Computed values

[HSE06-D3(BJ)//r2SCAN+rVV10] OH-covered a-SiO₂ with 4.1 OH nm⁻², reaction O-H* + (O)2HfCl2* → (O)3HfCl* + HCl (later ligand exchange; following O-H* + HfCl4 → O-HfCl3* + HCl and then O-H* + O-HfCl3* → (O)2HfCl2* + HCl; the grafted Hf is bonded to two O and one OH of the surface), 1.45 nm² supercell (remark: r2SCAN+rVV10 missed its lab check on barriers; one patch of a glass that a learned potential made): forward reaction barrier, E_a,fwd = 0.99 eV, E_a,rev (from adsorbed products) = 0.29 eV, overall energy barrier including desorption (largest rise from any state to a later one) = 1.30 eV
[rev-vdW-DF2//r2SCAN+rVV10] otherwise H-covered Si(110), reaction GeCl4(g) → GeCl3* + Cl* (dissociative adsorption) at two bonded surface atoms (bare Si and bare Si), 1.25 nm² cell (remark: r2SCAN+rVV10 missed its lab check on barriers): activation barrier relative to the adsorbed state = 0.05 eV, apparent barrier referenced to separated reactants = -0.33 eV, reverse barrier = 2.50 eV, E_a,overall (largest energy increase from any state to a later one) = 0.05 eV